| Compound | System | Method | Remark | In segregation energy relative to the film centre, negative when favourable [eV per In] |
|---|---|---|---|---|
| a free-standing (001) film of 6 cation layers cut from monoclinic (P21/c) Hf0.5Zr0.5O2 | Hf and Zr in alternate planes, 2×1 cell, bare, doped with 2 In for Hf and 1 O vacancy per 53 Å² cell, dopants in the second cation layer at the face with the lower vacuum level before doping | r2SCAN on r2SCAN+rVV10 geometries | the same calculation in r2SCAN+rVV10 missed its lab check; includes a lasting rearrangement of the host | -0.173 |